DFT results

crystal  symmetry  case  method  result  lab value
half-Heusler NiYSb  -  -  DFT-PBEsol  Voigt–Reuss–Hill shear modulus 62.11 GPa; VRH Young's modulus 154.6 GPa; C11 207.8 GPa; C12 47.71 GPa; C44 52.38 GPa  -
SiCl3  C2/m  -  MACE-MPA-0+D3(BJ) (machine-learned potential)  lowest zone-center optical phonon frequency (negative if imaginary) 34.08 1/cm  -
CrSb  P63/mmc  same cell size and shape as CrAs  DFT (LDA)  density of states within about 0.2 eV of the Fermi energy 0.733 states/eV per atom; DOS spin polarization near EF 6.77 %; max. atomic spin moment ms 1.829 μB  unstrained CrSb (hexagonal, P63/mmc): ordered moment = 2.7 μB (for Cr, neutron diffraction)
W2SeTe3  P-6m2  -  DFT (LDA)  CBM effective mass 0.58 m_e  -